Calculated properties

Compound, Symmetry, Case, Theory, Remark, "Shortest Al–Mo bond length, q = 0 [Å]", "Shortest Al–Mo bond length, q = -1 [Å]"
2H-MoTe2, "P6_3/mmc, no. 194", Al_i, HSE06 hybrid DFT, this charge state isn't settled, 2.40, 2.40